First-principles data

When rhombohedral BaCu2Sn (R-3m) is calculated with DFT (r2SCAN), the Im ε_inter at ħω = 3 eV is 7.4 and the Im ε_inter at ħω = 5 eV is 4.3.
We ran DFT (r2SCAN) on rhombohedral CeAu3Al7 (R-3c) and found that its Im ε_inter at ħω = 0.5 eV is 24, its Im ε_inter at ħω = 0.75 eV is 23, its Im ε_inter at ħω = 1 eV is 29, its Im ε_inter at ħω = 1.25 eV is 35, its Im ε_inter at ħω = 1.5 eV is 30 and its Im ε_inter at ħω = 2 eV is 30.
When orthorhombic LaPtZn2Ga (Imm2) is calculated with DFT (r2SCAN), the Im ε_inter at ħω = 0.5 eV is 76, the Im ε_inter at ħω = 0.75 eV is 56, the Im ε_inter at ħω = 1 eV is 46, the Im ε_inter at ħω = 1.25 eV is 33, the Im ε_inter at ħω = 1.5 eV is 22 and the Im ε_inter at ħω = 2 eV is 12.
We ran DFT (r2SCAN) on tetragonal TiTa2Mn3 (P4/mmm) and found that its Im ε_inter at ħω = 0.5 eV is 30, its Im ε_inter at ħω = 0.75 eV is 18, its Im ε_inter at ħω = 1 eV is 13, its Im ε_inter at ħω = 1.25 eV is 14, its Im ε_inter at ħω = 1.5 eV is 20 and its Im ε_inter at ħω = 2 eV is 29.